Computed values

sinoite (Si$_2$N$_2$O), complex formed by a C substitutional on N and a vacancy on the O sublattice (CN–VO), net charge +1 e by DFT-r2SCAN -> Bader charge of one N atom 4.1 Å from the defect center -2.27 e, Bader charge of one Si atom 4.2 Å from the defect center 3.13 e, Bader charge of one Si atom 4.8 Å from the defect center 3.13 e
amorphous ZrO$_2$ on an amorphous Al$_2$O$_3$ substrate, O atom (bonded to 3 Zr at 2.09 to 2.20 Å; 3.2 Å from the defect's centre; 2.5 Å into the amorphous ZrO2 from the interface) at an O vacancy (charge +2; 0.3 Å into the amorphous Al2O3 from the interface) in a stack by DFT-HSE06 (remark: one small model of the interface; includes a wider rearrangement of the stack; atoms move off their sites; the defect has rebonded away from its first site) -> q$_{IAO}$(O) in the ground state -0.82 e
H⁻ + CF$_2$C⁺ ion-pair channel of gas-phase CF$_2$=CH under electron impact, parent molecule: 2,2-difluorovinyl radical by r²SCAN-D4//ωB97X-D3(BJ) (remark: not checked against measurements) -> 0 K thermochemical limit for the reaction 14.62 eV
reaction Ru(Me-amd)2(CO)2* → Ru(CH3NC(CH3)NCH2)(Me-amd)(CO)2* + H* on Ru(10-15), Me-amd: N,N'-dimethylacetamidinate by harmonic transition-state theory on RPBE//rev-vdW-DF2 (remark: DFT didn't follow the whole path) -> log10 of the forward rate coefficient in s⁻¹ at 200 °C 5.2, log10 of the forward rate coefficient in s⁻¹ at 300 °C 6.6, log10 of the forward rate coefficient in s⁻¹ at 400 °C 7.7, common logarithm of the rate constant of the back reaction in s⁻¹ per site, at 300 °C and unit coverages 3.0, log10 of the fraction of gas-phase collisions with the surface that lead to reaction at 300 °C -2.1
the aqueous equilibrium [MoO2(OH)2(H2O)] + C2H6O2 ⇌ [MoO2(C2H5O2)(OH)(H2O)] + H2O, ligand, in any protonation state: ethylene glycol by ωB97M-V/SMD//B3LYP-D4 with 12 explicit outer waters (remark: not checked against measurements, and ωB97M-V/SMD's mean absolute error on binding constants is 1.8 log units) -> log K$_{eq}$ at 25 °C 5.6, standard reaction Gibbs energy at 25 °C -32.1 kJ mol⁻¹
Mo_Cu in CuAl$_2$(001) (θ phase, Al-terminated, site depth 3.5 Å) by BEEF-vdW on rescaled rev-vdW-DF2 geometries (remark: the same calculation in rev-vdW-DF2 missed its lab check on pure metals) -> reaction energy ΔE for host + Mo(s) → Mo-substituted host + Cu(s) 1.21 eV
amorphous HfO$_2$ with 6.7 OH/nm², tetrakis(dimethylamido)hafnium adsorbed on a full inhibitor layer of methanethiol (bound by MeSH + OH* → CH3S* + H2O; 3.3 per nm²), 1.19 nm² surface unit cell by HSE06-D3(BJ)//r²SCAN+rVV10 (remark: not checked against measurements; one patch of a glass that a learned potential made) -> energy of molecular adsorption, with negative values meaning bound -1.29 eV
quartz (SiO$_2$) in P3$_2$21, no. 154, F substitutional on O (FO), total magnetic moment 1 μB for q = 0 and 0 μB for q = -1, metastable configuration at q = -1 by DFT-r2SCAN (remark: one charge is never the lowest (negative U)) -> ΔQ (0/-1) 2.81 amu^½ Å, largest shift in atomic position between the relaxed 0 and -1 charge states 0.27 Å
5-layer stack of WSe2 in AbA CaC BcB CbC BcB stacking, sites labeled bottom to top, uppercase for anions and lowercase for cations by r²SCAN+rVV10 (remark: not checked against measurements) -> binding energy per pair of adjacent layers 22.21 meV/Å², electrostatic potential of the top vacuum region relative to the bottom one 96.5 mV, out-of-plane 2D polarization (positive upward) 0.854 pC/m
gaseous Si(NMe2)(OMe), name: (dimethylamido)(methoxo)silicon by r²SCAN-D4//ωB97X-D3(BJ) (remark: not checked against measurements) -> vertical IP 8.30 eV, adiabatic ionization energy 7.79 eV
gas-phase reaction SrEt2 → SrHEt + C2H4 by transition-state theory on PBE0-D3(BJ) (remark: not checked against measurements; the saddle lies below the separated products) -> log10 of the first-order rate coefficient at the high-pressure limit, in s⁻¹, at 200 °C 3.9, log10 of the first-order rate coefficient at the high-pressure limit, in s⁻¹, at 300 °C 5.5, log10 of the first-order rate coefficient at the high-pressure limit, in s⁻¹, at 400 °C 6.7
the gas-phase ligand exchange WOF4 + SiH2Cl2 → WOClF3 + SiH2ClF by PW6B95-D3(BJ)//ωB97X-D3(BJ) (remark: not checked against measurements; part of the path wasn't followed, so the barrier may be higher) -> enthalpy of activation at 298 K (singlet pathway, from separated reactants) 44.1 kJ mol⁻¹
Pca2₁ ZrO$_2$ with 3.12% Ca on cation sites, compensated by vacancies on 1.56% of O sites, fully relaxed, one Zr$_{31}$CaO$_{63}$ SQS, uniform shift-across (SA) switching path through Pbcm, O passing through the cation planes by DFT (LDA) (remark: not checked against measurements) -> activation barrier for ferroelectric switching 133.3 meV per formula unit, energy difference between the reversed and initial states at fixed dopant positions -0.1 meV per formula unit, half of the polarisation reversal 2P_s along the c-axis 65.4 μC/cm2
a-ZrSiO$_4$, reaction Si-O + H2O → Si-OH + H-O of one molecule with one Si-O bond, Si–O scission at a site chosen as representative, 1.58 Å bond, target Si bound to 4 O, leaving-group O shared by 1 Si and 1 Zr with a bridging angle of 140° by r²SCAN+rVV10 (remark: barely checked against measurements; a learned potential made the glass; other bonds change too; probably about 0.2 eV too low, to judge by coupled cluster on molecules; the search is unsure in glasses with a metal; the attacked bond doesn't fully break) -> TS energy (relative to the isolated molecule and bare glass) 1.06 eV
4H-SiC, W substitutional on Si (WSi), 4H polytype, charge 0, spin 1, on the quasi-cubic site of Si, about C3v symmetry, nucleus: C with 4 Si at 1.88 to 1.89 Å, 4.88 Å from the atom with the most spin, mean of 3 alike by r²SCAN on HSE06 geometries (remark: in a test radical the isotropic part was over 25% off the all-electron value) -> carbon-13 contact hyperfine coupling 2.33 MHz, axial component b of the carbon-13 hyperfine tensor (A∥ = a + 2b) 0.38 MHz
Au(111) at a terrace loading of 0.9 Cl/nm², etch step *AuCl + *Cl → AuCl2(g) (the Au is an adatom, and takes Cl from the terrace), surface unit cell of 1.16 nm² by RPBE//r²SCAN+rVV10 (remark: not checked against measurements; the saddle may be that of another motion) -> activation barrier 0.06 eV, reverse reaction barrier with the products still adsorbed 0.80 eV
rutile TiO2 with 2 Sr for Ti and 2 O vacancies in 8 formula units, lowest arrangement found, stress-free, space group P1 by r²SCAN+rVV10 (remark: not checked against measurements; the rutile cell is probably only metastable; the rutile cell is partly reconstructed; functionals give different forms of the rutile cell) -> ⟨Ti–X⟩ bond length 1.879 Å, shortest Ti bond length 1.742 Å, effective coordination number (ECN) of titanium 4.5, largest titanium shift from the ideal position 1.45 Å, ⟨Sr–X⟩ bond length 2.518 Å, shortest Sr bond length 2.398 Å
Si–N bond cleavage in the silicon oxynitride cluster model Si(OSiH$_3$)(NH$_2$)$_2$-NHSiH$_3$ by HF$_2$⁻ in aqueous solution, explicit solvation by 3 further H2O, 1 mol dm⁻³ etchant, by an associative mechanism by ωB97M-V/C-PCM//B3LYP-D4 (remark: this method missed its lab check; the change with temperature is unreliable; probably overstates the barrier, as another protonated group would leave first; ωB97M-V's Si-N barriers are far below those from measured etch rates) -> decadic logarithm of the Eyring–Polanyi rate per bond in s⁻¹ at 80 °C with etchant at 1 mol dm⁻³ 0.5
adatom of aluminum on the Al-terminated (111) facet of RuAl in the CsCl structure, most stable bulk-truncated termination by DFT-PBEsol (remark: the same calculation in r2SCAN missed its lab check on pure metals' adatoms; this ideal face wouldn't be stable in equilibrium; uses lower magnetic states in which it wasn't relaxed) -> energy barrier to migration 0.87 eV
loss of one Cl atom from adsorbed SiCl$_3$CH$_3$ to the surface, forming SiCl$_2$CH$_3$* and Cl*, on Si-terminated CoSi$_2$(111) by harmonic transition-state theory on RPBE//rev-vdW-DF2 -> common logarithm of the rate constant of the back reaction in s⁻¹ per site, at 300 °C and unit coverages -0.5, log10 of the fraction of gas-phase collisions with the surface that lead to reaction at 300 °C -18.5
the gas-phase ligand exchange MoO2Br2 + SiH2I2 → MoO2BrI + SiH2BrI by ωB97X-D3(BJ) -> activation entropy ΔS‡ at 298 K and 1 bar for the singlet pathway from isolated reactants -184.0 J/(mol K), zero-point energy of the singlet transition state relative to the separated reactants 2.5 kJ mol⁻¹
gaseous Zn(OAc)2⁺, doublet, rearranged, cation of: bis(acetato)zinc by ωB97X-D3(BJ) -> zero-point vibrational energy 2.754 eV
gaseous SiMe3(OiPr), name: isopropoxytrimethylsilane by ωB97M-V without VV10//ωB97X-D3(BJ) (remark: not checked against measurements) -> α$_{iso}$ (static, electronic) 15.6 Å³
isolated neutral F–Ba atom pair, lowest potential curve found, separated-atom asymptote set to zero by scalar-relativistic ωB97M-V (remark: not checked against measurements) -> interaction energy ΔE$_{int}$ at 0.5 Å 959.7 eV, interaction energy ΔE$_{int}$ at 0.6 Å 555.1 eV, interaction energy ΔE$_{int}$ at 0.7 Å 342.5 eV, interaction energy ΔE$_{int}$ at 0.8 Å 209.6 eV, interaction energy ΔE$_{int}$ at 0.9 Å 124.8 eV, interaction energy ΔE$_{int}$ at 1 Å 73.50 eV